Simulation summary

interstitial O in amorphous Ga-Zn-O with an Ga/Zn atomic ratio of 1/2 (charge 0, as a peroxide ion, with O bonded to Ga at 1.86 Å, Zn at 2.09 Å, and O bonded to Zn at 1.91 Å, Zn at 2.12 Å) was studied in r2SCAN meta-GGA (remark: a learned potential made the glass), where its bond distance R_O–O equals 1.500 Å, its highest harmonic wavenumber of the defect with the host atoms frozen equals 856 cm^-1 and its ⟨q_Bader⟩ of those O atoms equals -0.72 e.